First-principles data

Ag2TeS3 (Cmc21), (010) surface, ending in Ag2S2 over S by r2SCAN+rVV10 => γ<sub>surf</sub> 0.23 J/m²
Tutton salt Rb<sub>2</sub>Mn(SO<sub>4</sub>)<sub>2</sub>·6H<sub>2</sub>O(001) surface, terminated by H (out of OH<sub>2</sub>), with half a plane of H, OH (out of OH<sub>2</sub>) and 2 O beneath by r2SCAN+U => γ<sub>surf</sub> 0.32 J/m²
Ge<sub>2</sub>O<sub>3</sub>F<sub>2</sub>(110) surface (P-1, triclinic), terminated by half a plane of F, with GeF beneath by r2SCAN meta-GGA => γ<sub>surf</sub> 0.59 J/m²
ordered HgSe<sub>0.5</sub>S<sub>0.5</sub>(11-20) surface (P3m1, trigonal), Hg<sub>2</sub>SeS-terminated, with Hg<sub>2</sub>SeS beneath by r2SCAN+rVV10 => γ<sub>surf</sub> 0.25 J/m²
ThCr2Si2-type BaCo<sub>2</sub>As<sub>2</sub>(001) surface, terminated by half a plane of Ba, with As beneath by r2SCAN meta-GGA => γ<sub>surf</sub> 0.71 J/m²
LiSr<sub>2</sub>Si<sub>3</sub>(011) surface (Fddd, orthorhombic), LiSi-terminated, with 2 Sr beneath by r2SCAN meta-GGA => γ<sub>surf</sub> 0.69 J/m²
GaIrS(010) surface (Pmn2<sub>1</sub>, orthorhombic), S-terminated, with Ir beneath by r2SCAN meta-GGA => γ<sub>surf</sub> 1.19 J/m²
Pb<sub>3</sub>P<sub>2</sub>S<sub>8</sub>(110) surface (P2<sub>1</sub>3, cubic), S-terminated, with half a plane of Pb<sub>2</sub>S<sub>4</sub>, S, P, S, Pb, Pb and S beneath by r2SCAN+rVV10 => γ<sub>surf</sub> 0.37 J/m²